Compound	Symmetry	System	Method	Remark	Result
Ti2VSn2S10	C2/m	sheet, 2 layers	HSEsol	-	largest spin moment on one atom 1.069 μB
spinel Lu2MnSe4	-	S on the Se site, doped with 12.5% sulfur	RS-DDH	-	calculated widest gap near the Fermi level 1.513 eV; calculated gap between filled and empty levels 1.513 eV; net spin moment of the cell 10 μB; largest spin moment on one atom 4.441 μB
Zn2SiO5	Cm, No. 8	Cu on the Zn site, 1 in every 8 substituted	SOGGA	-	substitution energy 2.41 eV
rhombohedral graphite (C)	R-3m	Ge substituting for C, 1 in 50	rVV10	-	substitution energy 5.56 eV
Mg3HfZr12	P4/mmm, No. 123	neutral Hf on the Mg site (site 2 of 2), 32-site supercell, all Δμ = 0 relative to the elemental phases	MACE-MPA-0 (machine-learned potential)	-	formation energy 0.11 eV
double perovskite strontium gallium tantalate	Fm-3m, No. 225	P on the O site, 1 in every 18 substituted	r2SCAN	-	net spin moment of the cell 1 μB; largest spin moment on one atom 0.438 μB
Ni3C	R-3c	Cl substituting for C, 1 in 8	TM	doubtful: it includes the strain energy of another functional's geometry	substitution energy 2.75 eV
sulphur (S)	P3_221, No. 154	Cd substitutional (site 1 of 2), doped with 11.1% cadmium	r2SCAN+D3(BJ)	doubtful	change in volume per atom -3.476 %